DFT results

## HfNiIr2 in P4/mmm
r²SCAN results
magnetic moment per atom: 0.00 μB per atom

## monoclinic Ba2ZnTeO6 in C2/m, monoclinic
r²SCAN results
magnetic moment per atom: 0.00 μB per atom

## Ta2Be17 in R-3m, (10-11) surface
r²SCAN results
γ_surf: 2.68 J m-2

## Cu8Be15Ga8BTe32 in P-4
HSEsol results
atomic volume: 24.3 Å³/atom

## rhombohedral Bi3InSe6 in R3m, rhombohedral
vdW-DF-cx results
density: 7.35 g/cm³
energy above the lowest-energy combination of other phases: 0 meV per atom

## mitrofanovite Pt3Te4 in R-3m, rhombohedral
r2SCAN+D4 results
density: 10.92 g/cm³
energy above the lowest-energy combination of other phases: -6 meV per atom
DOS at the Fermi level: 0.29 per eV per atom

## CuZr3(P2O7)4 in P1
r²SCAN results
ΔH_f: -2.51 eV/atom

## monoclinic Ag2HgSiTeSe3(010) surface in Cm, monoclinic
r2SCAN+rVV10 results
remark: on (010), S next to Ag, H to Se
energy barrier for H2S dissociation from the molecularly adsorbed state with the chosen functional: 0.52 eV
transition state energy E_TS of H2S cleavage (this trial's XC functional): -0.22 eV

## monoclinic Ca2IrSi in P21/m, monoclinic
r²SCAN results
density: 5.16 g/cm³
energy above the lowest-energy combination of other phases: 83 meV per atom
cohesive energy E_c: 4.63 eV/atom
DOS at the Fermi level: 0.47 per eV per atom

## orthorhombic SrIn in Fdd2, orthorhombic
r²SCAN results
incompressibility: 30 GPa

## triclinic Cu23Ag17(001) surface in P1, triclinic
RPBE results
γ_surf: 0.73 J m-2

## tetragonal Ti3Cu in P4/mmm, tetragonal
r²SCAN results
shear modulus G: 56 GPa
Young's modulus of elasticity: 147 GPa

## tetragonal RuNb7Si8O32 in I-42m, tetragonal
GGA-PBEsol results
ΔH_f: -2.50 eV/atom

## rhombohedral Hg5Se4S in R3m, rhombohedral
r²SCAN results
ΔH_f: -0.24 eV/atom

## hexagonal Al4GeC4 in P63mc, hexagonal
HSE results
calculated smallest valence-to-conduction band separation at the same k-point: 2.41 eV
calculated band gap including spin-orbit coupling: 1.61 eV

## triclinic NaPO3 (sodium metaphosphate) in P-1, triclinic
r²SCAN results
density: 2.68 g/cm³
energy above the lowest-energy combination of other phases: 9 meV per atom
cohesive energy E_c: 4.99 eV/atom
measured: NaPO3 (phase not stated): density 2.484 g/cm³ (sodium hexametaphosphate, glassy or granular)